Simulation summary

Calculations on trigonal Ag₅Cu₂Sn₅ (P3m1) with rev-vdW-DF2 yield a density of states within about 0.4 eV of the Fermi level of 0.401 states/eV per atom. With DFT (PBE), we obtain for NbWMoC3 (P-6m2) (P-6m2 order with 14% unlike pairs) a density of states within about 0.4 eV of the Fermi level of 0.395 states/eV per atom and an energy relative to the P3m1 order of 2.837 meV/atom. Calculations on Zr3Ti4N7 (Immm) (-3% biaxial strain in the (100) plane, other dimensions held) with DFT (PBEsol) yield a density of states within about 0.4 eV of the Fermi level of 0.356 states/eV per atom. With DFT-LDA, we obtain for orthorhombic ZrTe₂ (Cmce) a density of states within about 0.4 eV of the Fermi level of 0.338 states/eV per atom.